First-principles data

- hydroxylated (101) face of α-cristobalite (SiO2) bearing 4.9 Q³ silanols per nm², etch step (*O)SiF3 + NH3(g) → *OH + SiF3(NH2)(g) (NH3 breaking the last Si-O back bond; once the site has reacted with 2 HF), 1.63 nm² cell: RPBE//r2SCAN+rVV10 (remark: not checked against measurements) energy change on adsorption of the intact reactant (negative if bound) -0.30 eV, relative energy of the separated products (separated reactants = 0) 0.26 eV, E(separated products) − E(separated reactants) at the best site found 0.21 eV, reaction energy before product desorption (relative to isolated reactants) 0.20 eV, E_des of the gaseous product 0.06 eV
- Cl/Si(100)-(2×1) with Cl-Si-Si-Cl dimers, etch step (*Ge)(*Si)SiCl2 + HCl(g) → (*Ge)SiCl3 + *SiH (HCl breaking the Si-Si back bond; once the site has reacted with 1 Cl2; Ge in place of one of the site's Si neighbours), 1.18 nm² cell: RPBE//r2SCAN+rVV10 (remark: not checked against measurements; includes the strain of a crowded layer) energy change on adsorption of the intact reactant (negative if bound) 0.05 eV, ΔE (separated reactants → product) 0.58 eV
- clean Cu(100) surface, etch step NF3(g) → F (on 2 Cu) + NF2 (on 3 Cu) (NF3 breaking its N-F bond), 1.01 nm² cell: rev-vdW-DF2//r2SCAN+rVV10 (remark: not checked against measurements) energy of adsorption before the reaction step (negative if bound) -0.11 eV, ΔE_rxn (separated reactants → product) -2.05 eV
- Ge(100)-(2×1), with one H on each dimer atom, etch step (*Ge)2(*GeH)GeH + H2(g) → (*Ge)2GeH2 + *GeH2 (H2 breaking the Ge-Ge dimer bond), 1.28 nm² cell: r2SCAN+rVV10 (remark: not checked against measurements) energy change on adsorption of the intact reactant (negative if bound) -0.01 eV, ΔE (separated reactants → product) 0.02 eV
- a-Al2O3 with 7.2 F/nm², ligand transfer F* + TiCl4 → Cl* + TiFCl3, which hands Cl to a top Al atom (originally bonded to 2 O and 2 F), 1.11 nm² cell: r2SCAN+rVV10 (remark: not checked against measurements; one patch of a glass that a learned potential made; the surface is metastable, as it has a lower form) energy of adsorption before the reaction step (negative if bound) -1.02 eV, ΔE_r from isolated reactants to desorbed products 0.02 eV, ΔE from separated reactants to adsorbed products, prior to desorption -0.98 eV, E_des(product) 1.01 eV
- (2×1) Si0.5Ge0.5(100) with one hydrogen atom chemisorbed on each atom of the surface dimers, etch step (*GeH)(*Si)2SiH + HCl(g) → (*GeH)(*Si)SiHCl + *SiH (HCl breaking the Si-Si back bond), at the Si that starts bonded to H at 1.49, Si at 2.35, Si at 2.36 and Ge at 2.46 Å, whose 2.36 Å bond breaks, 1.22 nm² cell: RPBE//r2SCAN+rVV10 (remark: not checked against measurements; one random arrangement of the alloy) energy change on adsorption of the intact reactant (negative if bound) 0.16 eV, ΔE (separated reactants → product) 0.12 eV
- β-Si3N4(0001) with mixed NH2 (6.0 per nm²) and NH (6.0 per nm²) termination, reaction N-SiH2(NEt2)* + NH3 → N-SiH2(NH2)* + HNEt2 (co-reactant's ligand exchange; following N-H* + SiH2(NEt2)2 → N-SiH2(NEt2)* + HNEt2; the grafted Si is bonded to one NH of the surface), 1.50 nm² cell: ωB97M-V//r2SCAN+rVV10 (remark: not checked against measurements) energy of adsorption before reaction, with negative values for bound states -0.29 eV, reaction energy after desorption of the gaseous product, relative to the separated reactants 0.19 eV, energy of the adsorbed products relative to the separated reactants, before desorption -0.18 eV, energy required to desorb the gaseous product 0.37 eV
- clean GaN (10-10) facet, reaction AlCl3(g) → AlCl2* + Cl* (dissociative adsorption; AlCl2 goes to the Ga atom and Cl to the N atom) at two bonded surface atoms (bare Ga and bare N), 1.32 nm² cell: RPBE//r2SCAN+rVV10 (remark: not checked against measurements) energy of adsorption before reaction, with negative values for bound states -2.01 eV, reaction energy ΔE, separated reactants → product 1.67 eV, reaction energy ΔE, separated reactants → product, at the most favorable site found -2.11 eV
- InP (111)A (clean, 2x2 reconstruction), reaction Zn(C2H5)2(g) → ZnC2H5* + C2H5* (dissociative adsorption; ZnC2H5 goes to the P atom and C2H5 to the In atom) at two bonded surface atoms (bare In and bare P), 1.80 nm² cell: HSE06-D3(BJ)//r2SCAN+rVV10 (remark: not checked against measurements) energy of adsorption before reaction, with negative values for bound states -0.88 eV, reaction energy ΔE, separated reactants → product -2.36 eV
- Si0.25Ge0.75 (001) 2x1, clean, fully strained to Si, in-plane strain −3.0%, reaction PH3(g) → PH2* + H* (dissociative adsorption) at the two atoms of one dimer (bare Si and bare Si), 2.36 nm² cell: r2SCAN+rVV10 (remark: not checked against measurements; one random arrangement of the alloy) energy of adsorption before reaction, with negative values for bound states -1.22 eV, reaction energy ΔE, separated reactants → product -2.30 eV
- bare tetragonal SrTiO3(001), TiO2-ended, etch step *Ti + *OH + HF(g) → *Ti-F + H2O(g) (HF turning OH into H2O, with its F going to Ti; once the site has reacted with 1 HF), 1.21 nm² cell: RPBE//r2SCAN+rVV10 (remark: not checked against measurements) energy of adsorption before the reaction step (negative if bound) -0.39 eV, ΔE_r from isolated reactants to desorbed products -0.66 eV, ΔE from separated reactants to adsorbed products, prior to desorption -0.61 eV, E_des(product) -0.05 eV
- (0001) LaF3, ligand transfer F* + Si(CH3)4 → CH3* + SiF(CH3)3, which hands CH3 to a top La atom (originally bonded to 9 F), 1.33 nm² cell: RPBE//r2SCAN+rVV10 (remark: not checked against measurements) energy of adsorption before the reaction step (negative if bound) 0.59 eV